Calculated properties

Formula, Space group, Case, Functional, Seebeck coefficient at 300 K (doping 1e+18 per cm³) [μV/K], Seebeck coefficient at 300 K (doping 1e+19 per cm³) [μV/K], Seebeck coefficient at 300 K (doping 1e+20 per cm³) [μV/K], Seebeck coefficient at 300 K (doping 1e+21 per cm³) [μV/K]
ZrMgN₂, "R3̄m, no. 166", positive charge carriers (holes), HSE06+SOC, 629, 432, 241, 76
tin monoxide, "Pbcm, no. 57", n-type carriers, HSE06+SOC, -495, -300, -135, -41